First-principles data

RPBE-D3//r2SCAN+rVV10 gives HF adsorbed on bare In0.5Ga0.5As(110) (coverage 0.69 per nm², intact) (remark: the same calculation in r2SCAN+rVV10 missed its lab check; the alloy is an ordered stand-in) a ΔE_ads (negative means binding) of -0.44 eV.
r2SCAN+rVV10 gives Ta(NMe2)5 adsorbed on TiN(111), with a full layer of O in the places of the next N, and H on one O in three (molecular adsorption, coverage 0.62 nm⁻²) (remark: not checked against measurements; an idealized termination; at best metastable, as a reacted form is lower in r2SCAN+rVV10) a ΔE_ads (negative means binding) of -1.00 eV.
HSE06-D3//r2SCAN+rVV10 gives SiCl₄ adsorbed on bare tetragonal SrTiO₃(001) with TiO₂ termination (molecular adsorption, coverage 0.83 nm⁻²) (remark: not checked against measurements; the real surface's reconstruction is left out; at best metastable, as a reacted form is lower in r2SCAN+rVV10) a ΔE_ads (negative means binding) of -2.57 eV.
RPA@PBEsol//r2SCAN+rVV10 predicts that HCl on hydroxylated anatase TiO₂(001) with 4.7 terminal OH per nm² (molecular adsorption, coverage 0.78 nm⁻²) (remark: not checked against measurements; the real surface's reconstruction is left out) has a ΔE_ads (negative means binding) of -0.30 eV.
rev-vdW-DF2//r2SCAN+rVV10 gives pyrrole adsorbed on hydroxylated monoclinic HfO2(-111), with 2.3 terminal OH and 2.3 bridging OH per nm² (coverage 0.76 per nm², intact) (remark: not checked against measurements) a ΔE_ads (negative means binding) of -0.90 eV.
RPA@PBEsol//r2SCAN+rVV10 predicts that SiH₄ adsorbed on the bare (111) facet of Cu (molecular adsorption, coverage 1.14 nm⁻²) (remark: not checked against measurements; the RPA's k-mesh may be too coarse) has a ΔE_ads (negative means binding) of 0.02 eV.
RPBE-D3//r2SCAN+rVV10 gives Ta(NMe2)5 adsorbed on hydroxylated monoclinic ZrO2(-111), with 4.5 bridging OH per nm² (molecular adsorption, coverage 0.75 nm⁻²) (remark: not checked against measurements; at best metastable, as a reacted form is lower in r2SCAN+rVV10; a bond of the surface opens) a ΔE_ads (negative means binding) of -1.34 eV.
RPBE//rev-vdW-DF2 predicts that c-CH₂CH₂CH₂CH₂CH₂CH₂/Ir(111) (remark: the same calculation in rev-vdW-DF2 missed its lab check) has a binding energy to the surface (negative if bound) of 0.43 eV and an E_form using CH₄ gas and H₂ gas as references of 5.15 eV.